With r²SCAN+rVV10, we obtain for 1L-HfS₂/1L-Mo₀.₇₅W₀.₂₅Se₂ an interface binding energy of 15.6 meV Å⁻², an interlayer spacing of 3.44 Å and an interface dipole energy of 0.0597 eV.